First-principles data

When Na6S2O9 [I4/mmm] is calculated with HSE06, the calculated largest spacing between adjacent energy levels near the Fermi level is 4.728 eV and the calculated HOMO-LUMO energy gap ΔEHL is 4.728 eV. We ran r²SCAN+D3(BJ) on Ga2CaAs2O7 [R32] and found that its calculated largest spacing between adjacent energy levels near the Fermi level is 4.390 eV and its calculated HOMO-LUMO energy gap ΔEHL is 4.390 eV. We ran HSE06 on Cl substituting for S (site 2 of 2) in Cd2SSe [Pmm2] (1 in 6) and found that its calculated largest spacing between adjacent energy levels near the Fermi level is 1.240 eV and its calculated HOMO-LUMO energy gap ΔEHL is 0.000 eV. When a neutral vacancy on the As sublattice (V(As)) in SnCaAs2O8 [C2/m] (48-atom simulation cell) is calculated with HISS, the calculated largest spacing between adjacent energy levels near the Fermi level is 2.816 eV, the calculated HOMO-LUMO energy gap ΔEHL is 2.816 eV, the total spin magnetic moment of the cell is 1 μ_B and the largest on-site spin moment is 0.375 μ_B. We ran vdW-DF2 on Ga on the Si site (Ga(Si)) in BaSiP2O8 [C2/m] (1 out of 4) and found that its calculated largest spacing between adjacent energy levels near the Fermi level is 5.370 eV and its calculated HOMO-LUMO energy gap ΔEHL is 0.000 eV. When lithium niobate-type TiMgO3 is calculated with LDA, the calculated largest spacing between adjacent energy levels near the Fermi level is 3.393 eV and the calculated HOMO-LUMO energy gap ΔEHL is 3.393 eV. When TiMgO3 (geikielite, R-3) is measured, the band gap is 3.7 eV. When Co on the P site (Co(P)) in Cu2AgPS4 [Pmn2_1] (1 out of 4) is calculated with HSE06, the calculated largest spacing between adjacent energy levels near the Fermi level is 1.281 eV and the calculated HOMO-LUMO energy gap ΔEHL is 0.939 eV. We ran CAM-B3LYP on CdGeP2 chalcopyrite and found that its calculated largest spacing between adjacent energy levels near the Fermi level is 4.043 eV and its calculated HOMO-LUMO energy gap ΔEHL is 4.043 eV. When it is measured, the band gap is 1.72 eV (chalcopyrite).